[HSE06] monoclinic HfO2 in P21/c, C on O's site, on the O site with 3 Hf neighbours at a mean 2.08 Å, net spin 1 μB at charge +3 and 0 μB at charge +2 (remark: it has rearranged away from the named sites; one charge is never the lowest (negative U); the spin is unsure): configuration-coordinate difference ΔQ between the q = +3 and q = +2 equilibrium geometries = 2.37 amu^½ Å, largest atom displacement on changing charge state, +3/+2 = 0.14 Å
[HSE06] monoclinic Ga₂O₃, complex of a hydrogen interstitial defect and an oxygen-site vacancy (Hᵢ–V_{O}), O site with Ga coordination number 3 and average bond distance 1.91 Å, supercell moment 1 μB for charge +2, 0 μB for charge +1, metastable atomic arrangement for charge +2 (remark: one charge is never the lowest (negative U); the pair isn't bound at some charges): configuration-coordinate difference ΔQ between the q = +2 and q = +1 equilibrium geometries = 2.47 amu^½ Å, largest atom displacement on changing charge state, +2/+1 = 0.27 Å
[r2SCAN] AlN, germanium-for-nitrogen substitution (Ge_{N}), M_tot = 2 μ_B at q = +3, M_tot = 3 μ_B at q = +2 (remark: one charge is never the lowest (negative U)): configuration-coordinate difference ΔQ between the q = +3 and q = +2 equilibrium geometries = 5.58 amu^½ Å, largest atom displacement on changing charge state, +3/+2 = 0.59 Å
[r2SCAN] beta-Si₃N₄ in P6₃/m, arsenic-for-silicon substitution (As_{Si}), M_tot = 0 μ_B at q = +1, M_tot = 1 μ_B at q = 0 (remark: one charge is never the lowest (negative U)): configuration-coordinate difference ΔQ between the q = +1 and q = 0 equilibrium geometries = 2.03 amu^½ Å, largest atom displacement on changing charge state, +1/0 = 0.23 Å
[DD-r2SCAN] α-quartz SiO2 in P3221, Mg on Si's site next to interstitial H, net spin 1 μB at charge -2 and 0 μB at charge -3 (remark: one charge is never the lowest (negative U); the pair isn't bound at some charges; an unsure charge correction): configuration-coordinate difference ΔQ between the q = -2 and q = -3 equilibrium geometries = 7.39 amu^½ Å, largest atom displacement on changing charge state, -2/-3 = 1.43 Å
[HISS] Ge, substitutional cobalt dopant (Co_{Ge}), M_tot = 2 μ_B at q = -1, M_tot = 3 μ_B at q = -2 (remark: this level is far from its measurements): configuration-coordinate difference ΔQ between the q = -1 and q = -2 equilibrium geometries = 1.58 amu^½ Å, largest atom displacement on changing charge state, -1/-2 = 0.07 Å
[r2SCAN] GaN, complex of a nitrogen-site vacancy and a silicon-for-gallium substitution (V_{N}–Si_{Ga}), total magnetization (μB): 1 for q = +3, 0 for q = +2, metastable minimum for q = +2 (remark: one charge is never the lowest (negative U); the pair isn't bound at some charges; one charge would lose its carrier to a band): configuration-coordinate difference ΔQ between the q = +3 and q = +2 equilibrium geometries = 3.52 amu^½ Å, largest atom displacement on changing charge state, +3/+2 = 0.23 Å
[HSE06] H atom in an interstitial position near the boundary between monoclinic HfO₂(001) and amorphous SiO₂, site in a-SiO₂ at 4.4 Å from interface no. 2, bound to 1 O in the +1 state and to 1 Si in the -1 state (remark: one site in one model; a metastable level; its depth differs with its charge; this method missed its lab check; includes rebonding): configuration-coordinate difference ΔQ between the +1 and 0 charge states = 3.1 amu^½ Å
[HISS] Si, magnesium interstitial defect (Mgᵢ), M_tot = 0 μ_B at q = +2, M_tot = 1 μ_B at q = +1 (remark: depends on the cell's size): configuration-coordinate difference ΔQ between the q = +2 and q = +1 equilibrium geometries = 0.21 amu^½ Å, largest atom displacement on changing charge state, +2/+1 = 0.01 Å
[HISS] ZnO, rhodium-for-zinc substitution (Rh_{Zn}), M_tot = 2 μ_B at q = +1, M_tot = 3 μ_B at q = 0: configuration-coordinate difference ΔQ between the q = +1 and q = 0 equilibrium geometries = 6.78 amu^½ Å, largest atom displacement on changing charge state, +1/0 = 0.85 Å
[HISS] m-ZrO₂, hydrogen interstitial defect (Hᵢ), total magnetization (μB): 1 for q = 0, 0 for q = -1, metastable minimum for q = -1 (remark: one charge is never the lowest (negative U)): configuration-coordinate difference ΔQ between the q = 0 and q = -1 equilibrium geometries = 1.78 amu^½ Å, largest atom displacement on changing charge state, 0/-1 = 0.14 Å
[HISS] InGaZnO4 in P2/m, N on O's site next to a vacancy of O, with its cations ordered, on the O site with 2 Ga + 2 Zn neighbours at a mean 2.03 Å and the O site with 3 In + 1 Zn neighbours at a mean 2.12 Å, net spin 1 μB at charge +2 and 0 μB at charge +1, in a metastable form at charge +1 (remark: the pair isn't bound at some charges): configuration-coordinate difference ΔQ between the q = +2 and q = +1 equilibrium geometries = 4.12 amu^½ Å, largest atom displacement on changing charge state, +2/+1 = 0.28 Å